At the harmonic transition-state theory on r2SCAN+rVV10//rev-vdW-DF2 level, the reaction Me-amd* + O* → CH3NC(CH3)NCH2* + OH* on Ni(111) (Me-amd: N,N'-dimethylacetamidinate) (remark: the same calculation in rev-vdW-DF2 missed its lab check on barriers) shows a log10 of the forward rate constant in s⁻¹ at 200 °C, per site at unit coverages of 0.8, a log10 of the forward rate constant in s⁻¹ at 300 °C, per site at unit coverages of 2.8, a log10 of the forward rate constant in s⁻¹ at 400 °C, per site at unit coverages of 4.1 and a log10 of the reverse rate constant in s⁻¹ at 300 °C, per site at unit coverages of 1.5.
At the ωB97M-V//PBE0-D3(BJ) level, the gas-phase reaction TeMe(NHMe) → TeMe + NHMe (remark: not checked against measurements; spin-orbit coupling is treated only roughly) shows a bond dissociation energy at 298 K (as an enthalpy) of 188.1 kJ/mol, a ΔGr at 298 K and 1 bar of 141 kJ/mol, a ΔGr at 500 K and 1 bar of 108 kJ/mol and a ΔGr at 700 K and 1 bar of 76 kJ/mol.
According to DFT (LDA), rock salt-type Al0.67Sc0.33N:Y (8.33% of cations) (fully relaxed Al28Sc16Y4N48 supercell, one special quasi-random structure) (remark: not checked against measurements) has a cell length a of 4.259 Å.
At the DFT-PBEsol level, the Pt vacancy on Al/Pt-terminated fluorite PtAl2(110) (ideal, unreconstructed surface) (remark: not checked against measurements; this ideal face wouldn't be stable in equilibrium) shows an effective formation energy at 300 °C relative to the stoichiometric bulk crystal of 0.80 eV.